Computed values

ordered CaTe0.75Se0.25 (space group Pm-3m); PBE; calculated width of the largest electronic gap close to E_F: 1.601 eV; calculated energy gap between occupied and unoccupied states: 1.601 eV